Simulation summary

Task: estimate the DFT (r2SCAN) result for the (010) Y2Si3 surface (#63).
Answer: γ_surf 1.12 J/m²

Task: estimate the r2SCAN+U result for GdFeO3-type YVO3.
Answer: ΔEf -3.29 eV atom⁻¹

Task: estimate the DFT (r2SCAN) result for ScHf5N5 (C2/m).
Answer: ΔEf -1.82 eV atom⁻¹

Task: estimate the DFT (r2SCAN) result for the (211) facet of Wadsley–Roth Nb9O21(PO4) (#82) (remark: may be polar).
Answer: γ_surf 1.08 J/m²

Q: What does a fit to the RPA's screening (on r2SCAN's bands) give for Bi4Se3S3 (Pmc21)?
A: The screening parameter μ is 1.20 Å⁻¹.

In experiments on MgS (rock-salt, Fm-3m), the electronic permittivity is 5.11.
Q: What does DFT (r2SCAN) give for zinc-blende magnesium monosulfide?
A: The optical dielectric constant calculated with r2SCAN is 3.76.

Task: estimate the DFT (r2SCAN) result for the (010) Hf3ReOsHg2 surface (#63).
Answer: work function 4.00 eV

Q: What does r2SCAN+U+rVV10 give for Mn3(SeO3)4 (#2)?
A: The E_exf is 22.4 meV Å⁻².

Q: What does DFT (r2SCAN) give for MgBe2F6 (#96)?
A: The atomic volume is 13.7 Å³ per atom.

Q: What does r2SCAN+U+rVV10 give for the (001) VO[BO2F(OH)] surface (#19) (remark: perhaps lowered by a distortion)?
A: The γ_surf is 0.46 J/m².

Q: What does a learned potential, on slabs that it relaxed and DFT didn't give for Fe4B6O13 (#121)?
A: The average surface energy of the equilibrium crystal shape from slabs relaxed with a machine-learned potential rather than DFT is 1.28 J/m², the fractional contribution of the dominant facet family to the Wulff surface area, using MLFF-relaxed rather than DFT-relaxed slabs is 35 %, the flatness of the Wulff construction from slabs optimized with a machine-learned interatomic potential and not with DFT is 1.02, the equilibrium morphology elongation (slabs optimised with an ML potential, not with DFT) is 1 and the equilibrium morphology sphericity (slabs optimised by ML potential, not by DFT) is 0.98.

Q: What does r2SCAN+rVV10 give for LaInSb (#129)?
A: The atomic volume is 32.1 Å³ per atom.